First-principles data

Calculations on Hg₂S₃Si₂Te₃ (space group C2/m) with rev-vdW-DF2 yield a ⟨d⟩ from the Hg site to its 6 NNs of 2.955 angstrom.

With PBE, we obtain for Mn4HgO8 (space group C2/m) a ⟨d⟩ from the Hg site to its 6 NNs of 3.672 angstrom.